Calculations on substitutional Zr on the Bi site (ZrBi) in Bi2NiO8Pt (P2/m, No. 10) (1 in 4) with HSEsol yield a total spin moment per cell of 2.948 Bohr magnetons and a largest on-site spin moment of 1.443 Bohr magnetons. Calculations on a neutral Sb monovacancy (VSb) (site 6 of 7) in Al6GaSb7 (R3m, No. 160) (42-atom cell) with r²SCAN yield a total spin moment per cell of 1 Bohr magnetons and a largest on-site spin moment of 0.148 Bohr magnetons. Calculations on substitutional B on the C site (BC) in C2LiO6Sc (R-3, No. 148) (1 in 8) with r²SCAN yield a total spin moment per cell of 1 Bohr magnetons and a largest on-site spin moment of 0.203 Bohr magnetons. Calculations on substitutional Rh on the Co site (RhCo) in AlCoMn2 (F-43m, No. 216) (1 in 8) with TM (remark: doubtful: the moment doesn't fit the electron count, so bands are partly filled on this k-mesh) yield a total spin moment per cell of 63.09 Bohr magnetons and a largest on-site spin moment of 3.484 Bohr magnetons.